r2SCAN+rVV10 run on Sr2CdBiAs in Cmc21, no. 36 finished: compression modulus = 39 GPa